Simulation summary

Calculations on a Cs vacancy in anti-CdCl2-type Cs2O with r²SCAN+rVV10 with HSE06 band edges yield a transition level above valence band (+1/0) of 0.68 eV, a transition level below conduction band (+1/0) of 1.58 eV, a transition level above valence band (0/-1) of 0.78 eV and a transition level below conduction band (0/-1) of 1.49 eV.
Calculations on Sb incorporated on the Sn sublattice in Ag2SnSe3 [Imm2] (in the growth that favours it most) with r²SCAN+rVV10 with HSE06 band edges yield a formation energy with Fermi level in mid gap of 0.53 eV.
Calculations on Cr incorporated on the Mg sublattice in BaMgAsF [P4/nmm] (in the growth that favours it most) with r²SCAN with HSE06 band edges yield a formation energy with Fermi level in mid gap of 0.50 eV.
With DFT-r2SCAN, we obtain for a (100)-oriented Cu3Si surface [Pm-3m] (top layer CuSi, then 2 Cu and, on the other side, top layer 2 Cu, then CuSi) a mean surface energy of 1.66 J/m² and a mean tensile surface stress averaged over directions of 1.4 N/m.